First-principles data

With r2SCAN+rVV10, we obtain for a freestanding ZnO thin film with (0001) orientation and 6 cation layers derived from the wurtzite structure (P63mc) ((2×2) surface cell of 36 Å², Cl⁻ added to the positive face and H⁺ to the negative face, 4 of each) (remark: not checked against measurements) an average bond length of Cl with 1 cation neighbor at the face on the positive end of the polarization of 2.34 Å, a mean Bader charge, Cl with CN = 1 (cations), positive-polarization face of -0.31 e, a ⟨M–Cl⟩ bond length of 2-coordinated Cl at the positive polar (P⁺) termination of 2.62 Å, a mean Bader charge of 2-coordinate chlorine at the positively polarised face of -0.31 e, a ⟨M–O⟩ bond length of 4-coordinated O at the positive polar (P⁺) termination of 1.98 Å and a mean Bader charge of 4-coordinate oxygen at the positively polarised face of -1.26 e. Calculations on a theta-Al2O3 (100) slab model (space group C2/m, 6 cation layers, no substrate) (2 Cl for each of 1 O removed from each face per 33 Å² cell, 2×1, Miller indices referred to a 11.8 × 2.9 × 5.6 Å cell) with r2SCAN+rVV10 (remark: not checked against measurements) yield a bond length averaged over surface chlorine atoms attached to 1 cation of 2.15 Å, an average Bader charge of surface Cl bonded to 1 cation of -0.80 e, an average bond length d_avg of surface Cl coordinated to 3 metal atoms of 2.46 Å, an average Bader charge on surface Cl atoms bonded to 3 cations of -0.83 e, an average bond length d_avg of surface O coordinated to 3 metal atoms of 1.81 Å and an average Bader charge on surface O atoms bonded to 3 cations of -1.66 e.